compound; symmetry; method; result
KSrBO3; P63/mmc, no. 194; r2SCAN; "number of electrons in occupied 3p states per K atom 6.0; DOS-weighted average of E − E_VBM over occupied K 3p states -12.66 eV; number of electrons in occupied 2p states per B atom 1.1; DOS-weighted average of E − E_VBM over occupied B 2p states -4.08 eV; number of electrons in occupied 2p states per O atom 5.1; DOS-weighted average of E − E_VBM over occupied O 2p states -2.47 eV"
ZnIn4Ga3; C2/m, no. 12; r2SCAN; "number of electrons in occupied 4s states per Ga atom 1.2; gallium 4s band centre (filled states only, Fermi level at zero) -5.97 eV; number of electrons in occupied 4p states per Ga atom 2.2; gallium 4p band centre (filled states only, Fermi level at zero) -3.92 eV"
NiAu2; I4/mmm; r2SCAN; "number of electrons in occupied 3d states per Ni atom 8.8; nickel 3d band centre (filled states only, Fermi level at zero) -1.61 eV; number of electrons in occupied 5d states per Au atom 9.7; gold 5d band centre (filled states only, Fermi level at zero) -4.59 eV"
rock salt TbSe; Fm-3m, no. 225; r2SCAN; "number of electrons in occupied 5d states per Tb atom 2.3; number of electrons in occupied 4p states per Se atom 4.5; selenium 4p band centre (filled states only, Fermi level at zero) -5.28 eV"
MgHf2Zn2; P4/mbm; r2SCAN; "number of electrons in occupied 5d states per Hf atom 3.6; hafnium 5d band centre (filled states only, Fermi level at zero) -1.65 eV; number of electrons in occupied 3d states per Zn atom 9.9; zinc 3d band centre (filled states only, Fermi level at zero) -7.38 eV"
TiTaPdCu; P4mm, no. 99; r2SCAN; "number of electrons in occupied 3d states per Ti atom 2.8; titanium 3d band centre (filled states only, Fermi level at zero) -1.99 eV; number of electrons in occupied 5d states per Ta atom 4.1; tantalum 5d band centre (filled states only, Fermi level at zero) -2.37 eV; number of electrons in occupied 4d states per Pd atom 9.3; palladium 4d band centre (filled states only, Fermi level at zero) -3.77 eV"
BaCu5P3; Cmcm; r2SCAN; "number of electrons in occupied 5p states per Ba atom 6.0; barium 5p band centre (filled states only, Fermi level at zero) -13.34 eV; number of electrons in occupied 3d states per Cu atom 9.7; copper 3d band centre (filled states only, Fermi level at zero) -3.35 eV; number of electrons in occupied 3p states per P atom 4.3; phosphorus 3p band centre (filled states only, Fermi level at zero) -3.90 eV"
Hf2RhAl3; P63/mmc, no. 194; r2SCAN; "number of electrons in occupied 5d states per Hf atom 3.0; hafnium 5d band centre (filled states only, Fermi level at zero) -1.97 eV; number of electrons in occupied 4d states per Rh atom 8.4; rhodium 4d band centre (filled states only, Fermi level at zero) -3.02 eV; number of electrons in occupied 3p states per Al atom 2.3; aluminum 3p band centre (filled states only, Fermi level at zero) -3.50 eV"